Calculated properties

crystal & symmetry & theory & theoretical band gap [eV] \\
\hline
orthorhombic titanium osmium copper telluride (Ti$_{8}$OsCu$_{2}$Te) & Cmcm & HSE06+D3 & 0.00 \\